Computed values

With r2SCAN, we obtain for Al8Sb3P5 (C2, no. 5) a ΔHf of -0.41 eV atom⁻¹.